Simulation summary

Compound, Space group, System, Theory, Remark, Result
TaN (tantalum nitride), "P-6m2, No. 187", "substrate-free layer, 1.3 nm thick, parallel to the (0001) plane, 9-atomic-layer slab, Ta termination on both surfaces, ordered H overlayer adsorbed on the upper one at a coverage of 6.7 atoms/nm², 300 K, current ∥ [11-20]", PBEsol + non-self-consistent spin-orbit coupling on rescaled r2SCAN geometries, not checked against measurements; a slightly lower magnetic state may exist, G_ball/W (ΔEF = -0.2 eV) 5.81 G₀/nm; G_ball/W (ΔEF = -0.1 eV) 5.31 G₀/nm; G_ball/W (ΔEF = +0.1 eV) 4.39 G₀/nm; G_ball/W (ΔEF = +0.2 eV) 4.29 G₀/nm
HfN (hafnium nitride), "Fm-3m, No. 225", "substrate-free layer, 0.23 nm thick, parallel to the (100) plane, 1 monolayer, 300 K, transport along [011]", PBEsol + non-self-consistent spin-orbit coupling on rescaled r2SCAN geometries, not checked against measurements; functionals differ widely on its moments, G_ball/W (ΔEF = -0.2 eV) 3.14 G₀/nm; G_ball/W (ΔEF = -0.1 eV) 3.61 G₀/nm; G_ball/W (ΔEF = +0.1 eV) 4.74 G₀/nm; G_ball/W (ΔEF = +0.2 eV) 5.19 G₀/nm
RuSi (ruthenium silicide), "Pm-3m, No. 221", "substrate-free layer, 2.27 nm thick, parallel to the (110) plane, 11-layer slab at 300 K, current in the [1-10] direction", PBEsol + non-self-consistent spin-orbit coupling on rescaled r2SCAN geometries, not checked against measurements, G_ball/W (ΔEF = -0.2 eV) 13.1 G₀/nm; G_ball/W (ΔEF = -0.1 eV) 11.9 G₀/nm; G_ball/W (ΔEF = +0.1 eV) 11.2 G₀/nm; G_ball/W (ΔEF = +0.2 eV) 10.8 G₀/nm
intermetallic Pt2Al3, "P-3m1, No. 164", "substrate-free layer, 3.11 nm thick, parallel to the (0001) plane, [11-20] transport at 300 K, 30 atomic layers, two Al-terminated surfaces with an as-cut outer Al–Pt interlayer distance of 0.97 Å", PBEsol on rescaled r2SCAN geometries, not checked against measurements, ballistic conductance per unit width G/W 19.5 G₀/nm; area-specific ballistic conductance G_bal/A 0.486 ×10¹⁵ S/m²; ballistic conductance per area normalized to the bulk value 1.00; (σ/τ)/(σ/τ)_bulk at equal constant τ 0.923
Al3Sc, Pm-3m, "free-standing 1.3 nm thick (110) film, 9 atomic layers, both faces Al-terminated, with 4.2 H atoms/nm² adsorbed in an ordered layer on the top face, 300 K, current along [001]", r²SCAN, not checked against measurements, G_ball/W (ΔEF = -0.2 eV) 9.59 G₀/nm; G_ball/W (ΔEF = -0.1 eV) 10.1 G₀/nm; G_ball/W (ΔEF = +0.1 eV) 8.91 G₀/nm; G_ball/W (ΔEF = +0.2 eV) 8.44 G₀/nm
Pd2Al3, P-3m1, "free-standing 0.52 nm thick (0001) film, 5 atomic layers, both faces Al-terminated and cut 1.02 Å above the next Pd layer, 300 K, current along [11-20]", r²SCAN, not checked against measurements, G_ball/W (ΔEF = -0.2 eV) 5.56 G₀/nm; G_ball/W (ΔEF = -0.1 eV) 5.25 G₀/nm; G_ball/W (ΔEF = +0.1 eV) 4.00 G₀/nm; G_ball/W (ΔEF = +0.2 eV) 3.44 G₀/nm
Au, Fm-3m, "free-standing 5 nm thick (111) film, 21 atomic layers, 300 K, current along [1-21]", RPBE on rescaled r2SCAN geometries, not checked against measurements, ballistic conductance per unit width G/W 52.5 G₀/nm; area-specific ballistic conductance G_bal/A 0.799 ×10¹⁵ S/m²; ballistic conductance per area normalized to the bulk value 0.956; (σ/τ)/(σ/τ)_bulk at equal constant τ 0.948
NbAs (niobium arsenide), "I41md, No. 109", "substrate-free layer, 0.68 nm thick, parallel to the (112) plane, [11-1] transport at 300 K, asymmetrically terminated film of 6 atomic planes, Nb-terminated top side decorated with ordered F adatoms at an areal density of 3.2 nm⁻²", r²SCAN, "not checked against measurements; magnetic here, unlike the bulk, perhaps spuriously; functionals differ widely on its moments; very sensitive to the Fermi level", G_ball/W (ΔEF = -0.2 eV) 0.838 G₀/nm; G_ball/W (ΔEF = -0.1 eV) 0.305 G₀/nm; G_ball/W (ΔEF = +0.1 eV) 1.66 G₀/nm; G_ball/W (ΔEF = +0.2 eV) 2.41 G₀/nm
TiSi2, Fddd, "free-standing 1.24 nm thick (111) film, with a the shortest axis and c the longest, 20 atomic layers, both faces Si-terminated and cut 0.28 Å above the next Si layer, with 4.4 Cl atoms/nm² adsorbed in an ordered layer on the top face, 300 K, current along [1-10]", PBEsol on rescaled r2SCAN geometries, not checked against measurements, G_ball/W (ΔEF = -0.2 eV) 6.81 G₀/nm; G_ball/W (ΔEF = -0.1 eV) 6.85 G₀/nm; G_ball/W (ΔEF = +0.1 eV) 6.24 G₀/nm; G_ball/W (ΔEF = +0.2 eV) 5.84 G₀/nm
W2N, I41/amd, "free-standing 1.13 nm thick (101) film, 18 atomic layers, both faces W-terminated and cut 0.94 Å above the next N/W layer, 300 K, current along [010]", PBEsol + non-self-consistent spin-orbit coupling on rescaled r2SCAN geometries, not checked against measurements; functionals differ widely on its moments, ballistic conductance per unit width G/W 5.92 G₀/nm; area-specific ballistic conductance G_bal/A 0.408 ×10¹⁵ S/m²; ballistic conductance per area normalized to the bulk value 0.458; (σ/τ)/(σ/τ)_bulk at equal constant τ 0.214
Cu2Al3, P-3m1, "free-standing 2 nm thick (0001) film, 20 atomic layers, both faces Al-terminated and cut 0.95 Å above the next Cu layer, 300 K, current along [1-100]", RPBE on rescaled r2SCAN geometries, "not checked against measurements; run without spin, though it may be magnetic", ballistic conductance per unit width G/W 16.2 G₀/nm; area-specific ballistic conductance G_bal/A 0.618 ×10¹⁵ S/m²; ballistic conductance per area normalized to the bulk value 0.999; (σ/τ)/(σ/τ)_bulk at equal constant τ 0.871
Pt2Si (platinum silicide), "I4/mmm, No. 139", "substrate-free layer, 0.7 nm thick, parallel to the (001) plane, 5 atomic layers, Si-terminated on both sides, T = 300 K, transport along [110]", PBEsol + non-self-consistent spin-orbit coupling on rescaled r2SCAN geometries, not checked against measurements, G_ball/W (ΔEF = -0.2 eV) 4.73 G₀/nm; G_ball/W (ΔEF = -0.1 eV) 5.39 G₀/nm; G_ball/W (ΔEF = +0.1 eV) 5.78 G₀/nm; G_ball/W (ΔEF = +0.2 eV) 5.86 G₀/nm
HfSi2 (hafnium silicide), "Cmcm, No. 63", "substrate-free layer, 1.7 nm thick, parallel to the (010) plane, [100] transport at 300 K, 11 atomic layers, two Si-terminated surfaces with an as-cut outer Si–Hf interlayer distance of 2.10 Å", r²SCAN, not checked against measurements, ballistic conductance per unit width G/W 12.1 G₀/nm; area-specific ballistic conductance G_bal/A 0.552 ×10¹⁵ S/m²; ballistic conductance per area normalized to the bulk value 1.51; (σ/τ)/(σ/τ)_bulk at equal constant τ 1.34
intermetallic Al3Hf, "I4/mmm, No. 139", "substrate-free layer, 1.88 nm thick, parallel to the (101) plane, D0₂₂ structure, 21 atomic layers, Al-terminated on both faces with the cut 0.90 Å above the next Al layer, 300 K, current along [1-1-1]", RPBE on rescaled r2SCAN geometries, not checked against measurements; partly reconstructed from the ideal cut, G_ball/W (ΔEF = -0.2 eV) 10.6 G₀/nm; G_ball/W (ΔEF = -0.1 eV) 9.99 G₀/nm; G_ball/W (ΔEF = +0.1 eV) 8.16 G₀/nm; G_ball/W (ΔEF = +0.2 eV) 7.31 G₀/nm
intermetallic Mo3Al, "Pm-3n, No. 223", "substrate-free layer, 1.42 nm thick, parallel to the (100) plane, 11-layer slab, Al/Mo-terminated on both sides, transport along the lower-conductivity in-plane <100> direction at 300 K", PBEsol on rescaled r2SCAN geometries, not checked against measurements, G_ball/W (ΔEF = -0.2 eV) 9.59 G₀/nm; G_ball/W (ΔEF = -0.1 eV) 10.1 G₀/nm; G_ball/W (ΔEF = +0.1 eV) 10.3 G₀/nm; G_ball/W (ΔEF = +0.2 eV) 11.3 G₀/nm
intermetallic Nb3Al, "Pm-3n, No. 223", "substrate-free layer, 0.64 nm thick, parallel to the (111) plane, 9 atomic layers, Al-terminated on both sides, T = 300 K, transport along [10-1]", RPBE on rescaled r2SCAN geometries, not checked against measurements, ballistic conductance per unit width G/W 3.40 G₀/nm; area-specific ballistic conductance G_bal/A 0.410 ×10¹⁵ S/m²; ballistic conductance per area normalized to the bulk value 0.414; (σ/τ)/(σ/τ)_bulk at equal constant τ 0.336
PdSi (palladium silicide), "Pnma, No. 62", "substrate-free layer, 1.12 nm thick, parallel to the (100) plane, [001] transport at 300 K, 16 atomic layers, two Si-terminated surfaces with an as-cut outer Si–Pd interlayer distance of 0.97 Å", PBEsol + non-self-consistent spin-orbit coupling on rescaled r2SCAN geometries, not checked against measurements, G_ball/W (ΔEF = -0.2 eV) 3.55 G₀/nm; G_ball/W (ΔEF = -0.1 eV) 4.39 G₀/nm; G_ball/W (ΔEF = +0.1 eV) 5.81 G₀/nm; G_ball/W (ΔEF = +0.2 eV) 6.31 G₀/nm
NbP (niobium phosphide), "I41md, No. 109", "substrate-free layer, 0.67 nm thick, parallel to the (100) plane, slab of 4 atomic layers, ordered Cl adlayer (2.6 atoms/nm²) on the top surface, 300 K, transport along [010]", RPBE on rescaled r2SCAN geometries, not checked against measurements, G_ball/W (ΔEF = -0.2 eV) 3.46 G₀/nm; G_ball/W (ΔEF = -0.1 eV) 3.38 G₀/nm; G_ball/W (ΔEF = +0.1 eV) 3.61 G₀/nm; G_ball/W (ΔEF = +0.2 eV) 2.92 G₀/nm
TaP (tantalum phosphide), "I41md, No. 109", "substrate-free layer, 1.14 nm thick, parallel to the (001) plane, non-symmetric slab, 8 layers of atoms, tantalum-terminated upper face decorated with ordered nitrogen adatoms (9 nm⁻²), at 300 K, current parallel to the less resistive <100> axis in the film plane", r²SCAN, not checked against measurements, G_ball/W (ΔEF = -0.2 eV) 8.08 G₀/nm; G_ball/W (ΔEF = -0.1 eV) 7.30 G₀/nm; G_ball/W (ΔEF = +0.1 eV) 4.48 G₀/nm; G_ball/W (ΔEF = +0.2 eV) 3.70 G₀/nm
CuAl2, I4/mcm, "free-standing 3.11 nm thick (110) film, 29 atomic layers, both faces Al-terminated and cut 1.35 Å above the next Al layer, with 4.9 F atoms/nm² adsorbed in an ordered layer on the top face, 300 K, current along [001]", PBEsol on rescaled r2SCAN geometries, not checked against measurements, G_ball/W (ΔEF = -0.2 eV) 27.5 G₀/nm; G_ball/W (ΔEF = -0.1 eV) 27.8 G₀/nm; G_ball/W (ΔEF = +0.1 eV) 28.4 G₀/nm; G_ball/W (ΔEF = +0.2 eV) 26.9 G₀/nm
Ta2Si, I4/mcm, "free-standing 0.39 nm thick (101) film, 6 atomic layers, both faces Ta-terminated and cut 0.34 Å above the next Si layer, 300 K, current along [010]", PBEsol on rescaled r2SCAN geometries, not checked against measurements, G_ball/W (ΔEF = -0.2 eV) 4.41 G₀/nm; G_ball/W (ΔEF = -0.1 eV) 3.98 G₀/nm; G_ball/W (ΔEF = +0.1 eV) 3.42 G₀/nm; G_ball/W (ΔEF = +0.2 eV) 2.79 G₀/nm
intermetallic AuAl2, "Fm-3m, No. 225", "substrate-free layer, 0.5 nm thick, parallel to the (100) plane, 3 atomic layers, Al-terminated on both sides, T = 300 K, transport along [001]", PBEsol + non-self-consistent spin-orbit coupling on rescaled r2SCAN geometries, not checked against measurements, G_ball/W (ΔEF = -0.2 eV) 5.39 G₀/nm; G_ball/W (ΔEF = -0.1 eV) 5.65 G₀/nm; G_ball/W (ΔEF = +0.1 eV) 6.56 G₀/nm; G_ball/W (ΔEF = +0.2 eV) 6.66 G₀/nm
intermetallic TiAl, "P4/mmm, No. 123", "substrate-free layer, 2.31 nm thick, parallel to the (111) plane, 10-atomic-layer film at 300 K, current flow parallel to [11-2], indexed in the four-atom cell setting", RPBE on rescaled r2SCAN geometries, not checked against measurements; a lower magnetic state may have been missed; functionals differ widely on its moments, G_ball/W (ΔEF = -0.2 eV) 15.1 G₀/nm; G_ball/W (ΔEF = -0.1 eV) 14.1 G₀/nm; G_ball/W (ΔEF = +0.1 eV) 14.0 G₀/nm; G_ball/W (ΔEF = +0.2 eV) 14.9 G₀/nm
TaC (tantalum carbide), "Fm-3m, No. 225", "substrate-free layer, 0.67 nm thick, parallel to the (100) plane, 3-layer slab at 300 K, current in the [001] direction", r²SCAN, not checked against measurements, G_ball/W (ΔEF = -0.2 eV) 7.35 G₀/nm; G_ball/W (ΔEF = -0.1 eV) 7.47 G₀/nm; G_ball/W (ΔEF = +0.1 eV) 7.83 G₀/nm; G_ball/W (ΔEF = +0.2 eV) 8.01 G₀/nm